Calculations on K2TlGdI6 in R3 with r2SCAN+rVV10 yield a lowest optical vibration at Γ of 28 cm⁻¹.

With r2SCAN+U, we obtain for spiroffite (Mn$_2$Te$_3$O$_8$) a lowest optical vibration at Γ of 51 cm⁻¹.

Calculations on Ca$_3$VO$_6$ in Cmc2$_1$ with r²SCAN yield a lowest optical vibration at Γ of 103 cm⁻¹.

Calculations on AgMgGaSe$_3$ in I-42d with r2SCAN+rVV10 yield a lowest optical vibration at Γ of 26 cm⁻¹ and a highest vibration at Γ, with the longitudinal shift of 324 cm⁻¹.

Calculations on ScSbTe$_3$ in R3m with r2SCAN+rVV10 yield a lowest optical vibration at Γ of 46 cm⁻¹, a highest vibration at Γ, with the longitudinal shift of 248 cm⁻¹ and a mean frequency of the polar vibrations of 66 cm⁻¹.

With r2SCAN+rVV10, we obtain for ordered MgSe$_{0.5}$S$_{0.5}$ in P-4m2 a lowest optical vibration at Γ of 105 cm⁻¹, a highest vibration at Γ, with the longitudinal shift of 399 cm⁻¹ and a mean frequency of the polar vibrations of 310 cm⁻¹.

With r2SCAN+U, we obtain for Ba2VSi2O8 in P4bm a lowest optical vibration at Γ of 49 cm⁻¹.

Calculations on KSbS$_2$ in P2$_1$/c with r2SCAN+rVV10 yield a lowest optical vibration at Γ of 32 cm⁻¹, a highest vibration at Γ, with the longitudinal shift of 360 cm⁻¹ and a mean frequency of the polar vibrations of 72 cm⁻¹.

With r2SCAN+U, we obtain for gamma-nickel(II) orthosilicate a lowest optical vibration at Γ of 169 cm⁻¹.

With r2SCAN+U, we obtain for Sr$_4$V$_4$O$_{11}$ in Cmmm (remark: relaxed again into space group C2/m) a lowest optical vibration at Γ of 85 cm⁻¹.

With r2SCAN+U, we obtain for Na$_5$Mn$_3$Sb$_2$O$_{10}$ in P1 a lowest optical vibration at Γ of 80 cm⁻¹.

Calculations on CdMn$_2$SnO$_6$ in R3 with r²SCAN yield a lowest optical vibration at Γ of 120 cm⁻¹.

Calculations on CrP$_2$O$_7$ in P2$_1$ with r2SCAN+U yield a lowest optical vibration at Γ of 74 cm⁻¹.

With r2SCAN+rVV10, we obtain for CuInGeS4 in I-4 a lowest optical vibration at Γ of 85 cm⁻¹ and a top vibration frequency of 400.1 cm⁻¹.

Calculations on InAsSe$_3$ in Cmc2$_1$ with lattice dynamics at Γ (perturbation theory in HSE06+D3, with r2SCAN's k-mesh correction) yield a lowest optical vibration at Γ of 44 cm⁻¹ and a highest vibration at Γ, without the longitudinal shift of 264 cm⁻¹.

With r2SCAN+U, we obtain for NiCoV4O12 in C2 a lowest optical vibration at Γ of 80 cm⁻¹.

With r2SCAN+rVV10, we obtain for NaErTi$_2$O$_6$ in Pmn2$_1$ a lowest optical vibration at Γ of 99 cm⁻¹, a highest vibration at Γ, with the longitudinal shift of 821 cm⁻¹ and a mean frequency of the polar vibrations of 169 cm⁻¹.

With r2SCAN+U, we obtain for Na5Fe3Sb2O10 in P1 a lowest optical vibration at Γ of 88 cm⁻¹.

Calculations on LiSiBO$_4$ in I-4 with r2SCAN+rVV10 yield a lowest optical vibration at Γ of 275 cm⁻¹ and a highest vibration at Γ, with the longitudinal shift of 1186 cm⁻¹.

Calculations on Gd$_2$MgO$_4$ in Pnma with r²SCAN yield a lowest optical vibration at Γ of 49 cm⁻¹.

Calculations on V3MoO6 in R3 with r2SCAN+U yield a lowest optical vibration at Γ of 205 cm⁻¹.

Calculations on high-temperature germanium diselenide with r2SCAN+D4 yield a lowest optical vibration at Γ of 17 cm⁻¹, a highest vibration at Γ, with the longitudinal shift of 335 cm⁻¹ and a static permittivity across the layers of 5.18.

With r2SCAN+U, we obtain for Mn3TeO6 in R-3 a lowest optical vibration at Γ of 118 cm⁻¹.

With r2SCAN+U, we obtain for La$_3$FeO$_6$ in Cmc2$_1$ a lowest optical vibration at Γ of 67 cm⁻¹.